DFT (r2SCAN) predicts that AlIn3As4 [P-43m] (remark: doubtful: it includes the strain energy of another functional's geometry) has an energy of mixing ΔE_mix (reference states: InAs and AlAs, both in space group F-43m) of 9.119 meV atom⁻¹.

LAK gives CuAu-ordered AlInAs2 [P-4m2] an energy of mixing ΔE_mix (reference states: InAs and AlAs, both in space group F-43m) of 22.34 meV atom⁻¹.